Q: What does DFT-r2SCAN give for CrVAs2 [No. 26]?
A: The lattice parameter along the a axis is 3.306 Å, the unit-cell parameter b is 6.151 Å and the c-axis lattice parameter is 5.712 Å.

Q: What does r2SCAN+D3(BJ) give for a sheet of alpha-PtO2 [P-3m1] (2 layers)?
A: The nearest-neighbor distance averaged over all atoms is 2.034 Å, the distance between the outermost atomic planes is 6.027 Å and the average interlayer spacing is 4.142 Å.

Task: estimate the DFT-PBE result for the (110) surface of diamond-cubic Ge [Fd-3m] (6.0 Å film, hydrogen-capped).
Answer: EA 3.5 eV

Q: What does DFT-PBEsol give for AuCu3-type Ga3Lu (remark: doubtful)?
A: The electronic density of states near the Fermi level (within about 0.4 eV) is 0.320 states/eV per atom.

Q: What does r2SCAN+D3(BJ) give for a substitutional In impurity at the Ge site (In(Ge)) (site 2 of 2) in a sheet of GeAsSe (1 in every 8 substituted) (remark: doubtful)?
A: The M_tot per cell is 1 μ_B.

Q: What does revPBE give for a substitutional P impurity at the S site (P(S)) in a sheet of MoSTe (P doping level: 25%) (remark: doubtful)?
A: The vacuum work function is 4.3 eV.

Q: What does PET-OMat-S (machine-learned potential) give for NiPd [No. 187] (remark: without LO-TO splitting)?
A: The ω_max(Γ) is 245 cm^-1.

Q: What does DFT-PBE give for Zr3Mo3Bi2 [R32]?
A: The electronic density of states near the Fermi level (within about 0.4 eV) is 0.753 states/eV per atom.

Task: estimate the r2SCAN+D4 result for a (001)-oriented surface of In [No. 229] (thickness t = 11.2 Å) (remark: doubtful: the k-mesh, or the interpolation on it, may be too coarse).
Answer: electronic density of states near the Fermi level (within about 0.2 eV) 0.473 states/eV per atom

Q: What does PBE+D3(BJ) give for a free-standing 2D crystal of Bi2Sb2SeTe5 [No. 12] (2-layer slab)?
A: The nearest-neighbor distance averaged over all atoms is 3.017 Å, the distance between the outermost atomic planes is 17.43 Å and the average interlayer spacing is 10.02 Å.

Q: What does DFT-PBE give for InTaScC [No. 187]?
A: The formation energy from the elements is -0.6 eV/atom.

Q: What does DFT-PBE give for neutral antisite Ta on the W sublattice (Ta(W)) in WTaS2Se2 [No. 156] (calculated in a cell of 24 atoms) (remark: doubtful)?
A: The electronic density of states near the Fermi level (within about 0.4 eV) is 0.460 states/eV per atom.

Task: estimate the SevenNet-0 (machine-learned potential) result for Al3PAs2 [No. 119].
Answer: B_0 77 GPa

Q: What does DFT-PBEsol give for VTi3O8 [No. 12]?
A: The average volume per atom is 10 Å^3/atom.

Task: estimate the MACE-MPA-0 (machine-learned potential) result for CsRbH4P2O8 [Pm].
Answer: Γ-point frequency of the computational cell's topmost phonon branch 2752 cm^-1

Q: What does DFT-PBE give for a (11-20)-oriented surface of NbTaLi2O6 [No. 148] (thickness t = 5.2 Å)?
A: The specific surface energy is 0.7 J/m2.

Task: estimate the SCAN result for the neutral La vacancy (V(La)) in LaB6 [No. 221] (calculated in a cell of 28 atoms) (remark: doubtful).
Answer: electronic density of states near the Fermi level (within about 0.4 eV) 0.054 states/eV per atom

Task: estimate the DFT-PBE result for the (001) surface of ReSi [P213] (9.5 Å film) (remark: doubtful: it includes the strain energy of another functional's geometry).
Answer: specific surface energy 2.5 J/m2

Q: What does PBE+D3(BJ) give for β-ZrNBr?
A: The CBM effective mass is 0.85 m0.

Q: What does DFT-PBEsol give for HfZr3N4 [Pm-3m]?
A: The formation energy from the elements is -2.0 eV/atom.

Task: estimate the HSE06@PBE result for SnMg2SiN4 [No. 4].
Answer: calculated bandgap 3.4 eV

Q: What does DFT (LDA) give for the (110) surface of ScInN2 [P4/mmm] (9.1 Å film) (remark: doubtful: it includes the strain energy of another functional's geometry)?
A: The specific surface energy is 1.2 J/m2.

Q: What does MACE-MPA-0 (machine-learned potential) give for Zr2SrBaO6 [No. 225]?
A: The VRH shear modulus G is 86.69 GPa, the Young's modulus (Voigt–Reuss–Hill average) is 218.8 GPa, the C11 is 299.8 GPa, the C12 is 79.80 GPa, the C44 is 73.89 GPa and the Γ-point frequency of the computational cell's topmost phonon branch is 779.7 cm^-1.

Task: estimate the DFT-PBEsol result for the (010) surface of HfTiO4 [P21212] (10.1 Å film).
Answer: E_vac − E_VBM 6.8 eV

Q: What does DFT-PBEsol give for the (110) surface of MnFePtNi [P4mm] (9.5 Å film)?
A: The electronic density of states near the Fermi level (within about 0.2 eV) is 0.837 states/eV per atom, the spin polarization near the Fermi level is -40.37 % and the largest on-site spin moment is 3.897 μ_B.

Q: What does DFT-r2SCAN give for a (100)-oriented surface of Mo2W5 [No. 69] (thickness t = 4.7 Å)?
A: The vacuum work function is 4.2 eV.

Q: What does TPSS give for the neutral Ge vacancy (V(Ge)) in ordered CoGe0.25Si0.75 [No. 146] (calculated in a cell of 32 atoms)?
A: The M_tot per cell is 4.001 μ_B and the largest on-site spin moment is 0.495 μ_B.

Q: What does DFT-PBE give for the (010) surface of brookite TiO2 [Pbca] (13.9 Å film)?
A: The nearest-neighbor distance averaged over all atoms is 1.880 Å, the z_max − z_min of the slab's atomic positions is 13.51 Å and the shortest nearest-neighbor distance is 1.794 Å.

Q: What does DFT-PBEsol give for the (11-20) surface of CaMgS2 [R-3m] (5.7 Å film)?
A: The EA is 2.8 eV.

Q: What does PBE+D3(BJ) give for neutral interstitial Ta (Ta(i)) in MoWTa2S8 [No. 25] (relative to the pure elements, supercell of 24 atoms)?
A: The defect formation energy is -0.3 eV.

Task: estimate the DFT-PBE result for the (100) surface of PtPdSi2 [Pmn21] (3.6 Å film).
Answer: specific surface energy 1.1 J/m2

Q: What does LAK give for TiWC2 [No. 166]?
A: The electronic density of states near the Fermi level (within about 0.4 eV) is 0.309 states/eV per atom.